According to DFT-HSE06, Be on Hf's site in monoclinic HfO2 in P21/c (charge -1, spin 1/2, about C1 symmetry, nucleus: Hf with 7 O at 2.03 to 2.20 Å, 2.19 Å from the atom with the most spin) (remark: this charge is never the stable one; the isotropic part lacks core polarization) has an isotropic ¹⁷⁷Hf hyperfine coupling a of -22.7 MHz and an axial ¹⁷⁷Hf hyperfine coupling b (A∥ = a + 2b) of -0.77 MHz.
According to DFT-r2SCAN, the $\mathrm{Ge_{i}}$ defect in Mo$_{3}$Si (trimolybdenum silicide) in Pm-3n has a Bader charge of Ge of -1.15 e, a magnetic moment of Ge of 0 μB, a relaxation volume of 21.8 Å³, a shortest Ge-Si distance of 2.13 Å and a shortest Ge-Mo distance of 2.41 Å.
At the r2SCAN+rVV10 level, a cluster of 6 copper atoms on a silanized, (101)-oriented α-cristobalite SiO$_{2}$ substrate with 2.4 trimethylsilyloxy and 2.4 OH groups per square nanometre (lowest-energy isomer identified, without surface reaction) (remark: this method missed its lab check; may include a change of the surface itself; an atom lies within the surface; rests on an intact structure that is metastable against reacting with the surface) shows an energy to split into adsorbed clusters of 4 and 2 atoms of 1.75 eV and an energy to split into adsorbed clusters of 3 and 3 atoms of 2.84 eV.
At the DD-r2SCAN level, C on O's site next to Zr on Ga's site in β-Ga2O3 in C2/m (in its lowest form at each charge) (remark: the pair may not be bound; not checked against measurements) shows a relaxation volume (charge +1, Fermi level at the valence band top) of 11.8 Å³, a relaxation volume (charge +1, Fermi level at the conduction band bottom) of 19.0 Å³, a slope of the formation energy with tensile biaxial strain in the (001) plane (charge +1, Fermi level at the valence band top) of -393 meV/% and a slope of the formation energy with tensile strain under uniaxial stress along [100] (charge +1, Fermi level at the valence band top) of -142 meV/%.
At the rev-vdW-DF2 level, the reaction Hf(Cp)* → Hf(cyclo[CCHCHCHCH])* + H* on Hf/N-terminated HfN(100) (remark: this method missed its lab check) shows an activation barrier from the adsorbed reactant of 1.20 eV.
At the TASK level, an interface-adjacent O vacancy for o-Hf$_{0.5}$Zr$_{0.5}$O$_{2}$(100) on a-SiO$_{2}$ (1.8 Å from interface 2, on the orthorhombic Hf$_{0.5}$Zr$_{0.5}$O$_{2}$ side) (remark: one site in one model; a metastable level in HSE06; the same calculation in HSE06 missed its lab check) shows a transition level above valence band of orthorhombic Hf0.5Zr0.5O2 (0/-1) of 4.62 eV and a transition level above valence band of orthorhombic Hf0.5Zr0.5O2 (-1/-2) of 4.41 eV.
According to a mean-field microkinetic model on optB88-vdW//rev-vdW-DF2 (worse than guessing on published processes), thermal ALD of Pt on Pt(111) from Pt(CH3)2(CO)2, then chd (doses: 10 Pa for 2 s then 100 Pa for 10 s, with 5 s purges, chd: 1,3-cyclohexadiene) (remark: this model missed its lab check; the model has no sink for the precursor's carbon, so any that stays limits growth; no growth of Pt, with solid C favoured; that may be false, as this functional puts deposition too far uphill; a gap in growth may be false, as a full layer can jam in the model) has a net Pt growth per cycle (200 °C) of 0.00 atoms/nm², a net Pt growth per cycle (300 °C) of 0.00 atoms/nm² and a net Pt growth per cycle (400 °C) of 0.00 atoms/nm².
At the DFT-r2SCAN level, a Zn atom (bonded to 4 O; 3.66 Å from the defect) at an O vacancy holding two H (charge 0; as two H on metals; the missing O was bonded to 4 Zn; nearest metals Zn at 1.9 Å, Zn at 1.9 Å, Zn at 2.3 Å, Zn at 2.4 Å and Zn at 3.1 Å) in amorphous In-Zn oxide (In:Zn = 1:5) (remark: not checked against measurements; a learned potential made the glass; with the core hole its sign may differ) shows an initial-state Zn 1s binding-energy shift (relative to its element's mean in the defect-free film) of 0.12 eV and an initial-state Zn 1s binding-energy shift (relative to the same atom without the defect) of 0.17 eV.
At the ωB97M-V//ωB97X-D3(BJ) level, the encounter complex for gas-phase conversion of TiHCl$_{3}$ and BH$_{3}$ into TiH$_{2}$Cl$_{2}$ and BH$_{2}$Cl by ligand exchange (multiplicity = 1) (remark: not checked against measurements) shows an enthalpy at 298 K relative to the separated reactants of -170.5 kJ/mol.
According to r2SCAN ΔSCF on r2SCAN+rVV10 geometries, a C atom (in C9H21O3Ti; bonded to H, O and 2 C; C-O 1.43 Å, C-C 1.52 Å) of the adsorbed product of the step O-H* + Ti(OiPr)4 → O-Ti(OiPr)3* + iPrOH on (0001)-oriented wurtzite-phase ZnO, surface-hydroxylated to 5.6 bridging OH groups/nm² (surface coverage 0.92 nm⁻²) (remark: not checked against measurements; the slab has an unscreened polarization field; the product may have lower forms) has a core-level C 1s binding-energy shift (relative to C bonded to H, O and 2 C in gaseous Ti(OiPr)4) of -2.32 eV, an initial-state part of the C 1s shift (relative to C bonded to H, O and 2 C in gaseous Ti(OiPr)4) of -1.13 eV and a final-state (screening) part of the C 1s shift (relative to C bonded to H, O and 2 C in gaseous Ti(OiPr)4) of -1.19 eV.
According to LC-ωPBE-D3(BJ)/SMD//B3LYP-D4, the aqueous cleavage of the Si-Cl bond of Si(SiH3)3-Cl (a cluster model of silicon after a halogen's etch) by F⁻ (4 further explicit waters, etchant at 1 mol/L, associative path) (remark: this method missed its lab check; the change with temperature is unreliable; rough, as its top isn't a saddle) has a log10 of the Eyring rate per bond in s⁻¹ (80 °C, 1 mol/L of etchant) of 6.8.
According to PBEsol on r2SCAN geometries, Li diffusion via vacancies in Ti$_{2}$CN in I4$_{1}$/amd (atomically ordered alloy, impurity substituting for titanium and paired with a vacant titanium site) (remark: the same calculation in r2SCAN missed its lab check) has an activation energy of diffusion at a fixed vacancy concentration of 4.01 eV.